DFT results

amorphous In-Zn mixed oxide with a molar In-to-Zn ratio of 1:5, Zn atom (bonded to 4 O; to 5 O without the defect; 2.55 Å from the defect) at an O vacancy holding one H (charge +1; as H on metal; the missing O was bonded to 4 Zn; nearest metals Zn at 1.9 Å, Zn at 2.0 Å, Zn at 2.0 Å, Zn at 2.6 Å and In at 3.0 Å); DFT (r2SCAN) (remark: such values missed their lab check; a learned potential made the glass); QCC C_Q for Zn-67: -19.4 MHz; quadrupole asymmetry parameter η: 0.85
cubic CoAl (#221), uniaxial strain ε_zz, z ⊥ (100), ε_xx = ε_yy = ε_xy = 0; DFT (r2SCAN) (remark: run without spin, though a magnetic state lies lower at the highest stress); lowest phonon frequency at 18% tensile strain (small-supercell wavevectors, translational modes excluded, negative if imaginary): 2.95 THz; lowest phonon frequency at 27% tensile strain (small-supercell wavevectors, translational modes excluded, negative if imaginary): 1.04 THz
silicon-rich a-SiN:H ([H] = 13 at.%, cell composition Si52N56H16), reaction Si-Si + H2 → Si-H + H-Si of one molecule with one Si-Si bond, one bond selected for low TS energy, r = 2.6 Å, CN(attacked Si) = 2 N + 2 Si, CN(leaving Si) = 1 N + 3 Si, angles to the bond at the leaving atom 109°, 112° and 126°; r2SCAN on r2SCAN+rVV10 geometries (remark: barely checked against measurements; the glass is a bond-switching model; other bonds change too; probably about 0.2 eV too low, to judge by coupled cluster on molecules); transition state energy E_TS (referenced to the free gas and pristine glass): 1.44 eV; activation energy relative to the molecule's lowest-energy state next to the bond: 1.45 eV
bare (110) surface of NiAl, ordered monolayer of the phosphonic acid C6H2F5O3P (R-PO(OH)2 → RPO3H* + ½ H2, R = pentafluorophenyl), 2.89 × 10¹⁴ molecules/cm², 1 per cell; BEEF-vdW on rev-vdW-DF2 geometries (remark: not checked against measurements); ΔE_rxn per molecule (vs uncoated surface + gas, negative if favourable): -2.31 eV; substrate work function before coating: 4.91 eV